Calculated properties

PET-OMat-S (machine-learned potential) run on rhombohedral Rb2MoWBr12 (space group R-3m, no. 166) finished: RbWBr6–RbMoBr6 mixing energy (R-3m endmembers as reference) = -4.888 meV/atom